First-principles data

We ran r2SCAN+rVV10 on Fm-3m NiO(100) on I4mm Pb2ZrTiO6(110) [perovskite (100)] and found that its separation work is 2.30 J m-2, its minimum atom–atom distance between film and substrate is 2.10 Å and its interface dipole potential step ΔV is 0.58 eV.
We ran r2SCAN+rVV10 on the hexagonal MoTe<sub>2</sub>(0001)/orthorhombic BaCO<sub>3</sub>(001) interface and found that its separation work is 0.25 J m-2, its minimum atom–atom distance between film and substrate is 3.40 Å and its interface dipole potential step ΔV is 0.42 eV.
We ran r2SCAN+rVV10 on the 1L α-In<sub>2</sub>Se<sub>3</sub> (tetrahedral In down)/VS<sub>2</sub> interface and found that its unrelaxed separation energy per unit area is 0.260 J m-2, its interfacial spacing is 3.325 Å, its contact work function is 5.681 eV and its vacuum level (VL) shift due to the added sheet is 0.941 eV.
When Pb on c-BN(110) is calculated with r2SCAN with HSE06 band edges (remark: this method failed its lab check), the Schottky barrier to the conduction band is 1.97 eV and the Schottky barrier to the valence band is 3.81 eV.
When orthorhombic YF<sub>3</sub>(010) with an orthorhombic BaCu<sub>2</sub>Se<sub>2</sub>(001) overlayer is calculated with r2SCAN+rVV10 with HSE06 band edges, the VBO (BaCu<sub>2</sub>Se<sub>2</sub> − YF<sub>3</sub>) is 6.98 eV and the CBO (BaCu<sub>2</sub>Se<sub>2</sub> − YF<sub>3</sub>) is -1.64 eV.
When the cubic HfRu(100)/δ-Ni<sub>2</sub>Si(100) interface is calculated with r2SCAN+rVV10, the separation work is 4.93 J m-2, the minimum atom–atom distance between film and substrate is 2.50 Å and the contact potential difference Φ(HfRu) − Φ(Ni<sub>2</sub>Si) is -0.17 eV.
When P-6m2 MoC(10-10) on Fm-3m Li2S(111) is calculated with r2SCAN+rVV10 (remark: this method failed a lab check: work of separation), the separation work is 0.49 J m-2.
We ran r²SCAN on 4H-SiC covered by amorphous TiZnO<sub>3</sub> (remark: a learned potential made the glass) and found that its gate dielectric density is 4.268 g/cc and its electronic contribution to the insulator's dielectric constant is 4.369.
When AgTaO3/BiAlxSc1−xO3 (x = 0.25) on a (001) AgTaO3 substrate is calculated with a dielectric-dependent hybrid + SOC (remark: this method failed a lab check: barrier for electrons), the CBO (BiAl<sub>0.25</sub>Sc<sub>0.75</sub>O<sub>3</sub> − AgTaO<sub>3</sub>) is 0.325 eV.
When the cubic AuZn(100)/cubic CdS(110) interface is calculated with r2SCAN+rVV10, the minimum atom–atom distance between film and substrate is 2.25 Å and the interface dipole potential step ΔV is -0.54 eV.
When the hexagonal La(0001)/cubic CaTe(100) interface is calculated with r2SCAN+rVV10 (remark: this method failed a lab check: work of separation), the separation work is 0.89 J m-2.
When 4H-SiC covered by amorphous Ta<sub>0.7</sub>Er<sub>0.3</sub>O<sub>2.2</sub> is calculated with r2SCAN with hybrid band edges (remark: a learned potential made the glass; this method failed a lab check: barrier for electrons; 4f levels left out), the conduction band offset (Ta<sub>0.7</sub>Er<sub>0.3</sub>O<sub>2.2</sub> relative to 4H-SiC) is 0.286 eV.
When Si covered by amorphous Ga<sub>0.7</sub>Zr<sub>0.3</sub>O<sub>1.65</sub> is calculated with dielectric-dependent PBE0 (remark: a learned potential made the glass; this method failed its lab check), the calculated forbidden gap width of the dielectric is 5.302 eV.
We ran r2SCAN+rVV10 on the hexagonal Hf(10-11)/cubic GaAs(110) interface and found that its minimum atom–atom distance between film and substrate is 2.64 Å and its interface dipole potential step ΔV is -0.23 eV.
When P6/mmm ThNi2(10-11) on Fm-3m HoAs(100) is calculated with r2SCAN+rVV10, the separation work is 1.76 J m-2, the minimum atom–atom distance between film and substrate is 2.39 Å and the contact potential difference Φ(ThNi<sub>2</sub>) − Φ(HoAs) is -0.64 eV.
When the B2 ErMg(100)/rock-salt PaN(100) interface is calculated with r2SCAN+rVV10, the separation work is 2.22 J m-2, the minimum atom–atom distance between film and substrate is 2.31 Å and the contact potential difference Φ(ErMg) − Φ(PaN) is 0.39 eV.
We ran r2SCAN+rVV10 on I4/mmm Mn2Au(001) on R-3m AgScO2(01-12) and found that its minimum atom–atom distance between film and substrate is 1.95 Å and its interface dipole potential step ΔV is 0.58 eV.
When Ce(001)/zinc blende-type BP(110) is calculated with r2SCAN+rVV10 with HSE06 band edges, the Schottky barrier to the conduction band is 1.18 eV.
When the cubic TaN(100)/monoclinic Sc<sub>2</sub>Si<sub>2</sub>O<sub>7</sub>(010) interface is calculated with r2SCAN+rVV10 (remark: this method failed a lab check: work of separation), the separation work is 2.07 J m-2.
We ran r2SCAN+rVV10 with HSE06 band edges on antiperovskite Sr<sub>3</sub>BiN(110) with a cubic AlP(110) overlayer and found that its VBO (AlP − Sr<sub>3</sub>BiN) is -1.75 eV and its CBO (AlP − Sr<sub>3</sub>BiN) is -0.21 eV.
We ran r2SCAN+rVV10 on the α-Pa(110)/tetragonal BaCu<sub>2</sub>O<sub>2</sub>(100) interface (remark: this method failed a lab check: work of separation) and found that its separation work is 2.09 J m-2.
When a vertical Mo<sub>0.5</sub>W<sub>0.5</sub>S<sub>2</sub>/MoSe<sub>2</sub> heterostructure of monolayers is calculated with HSE06 with r2SCAN's spin-orbit shift, the calculated E<sub>g</sub>(MoSe<sub>2</sub>) is 1.795 eV and the calculated E<sub>g</sub>(Mo<sub>0.5</sub>W<sub>0.5</sub>S<sub>2</sub>) is 2.051 eV.
We ran r2SCAN+rVV10 on tetragonal AlInAs<sub>2</sub>(100) [zincblende (110)] with a tetragonal InGaP<sub>2</sub>(112) [zincblende (110)] overlayer, fit 4 (remark: not checked against measurements) and found that its VBO (InGaP<sub>2</sub> − AlInAs<sub>2</sub>) is -0.23 eV and its CBO (InGaP<sub>2</sub> − AlInAs<sub>2</sub>) is 0.02 eV.
When tetragonal AgAlS<sub>2</sub>(101) with a tetragonal AgGaS<sub>2</sub>(101) overlayer is calculated with HSE (remark: not checked against measurements), the VBO (AgGaS<sub>2</sub> − AgAlS<sub>2</sub>) is 0.30 eV and the CBO (AgGaS<sub>2</sub> − AgAlS<sub>2</sub>) is -0.61 eV.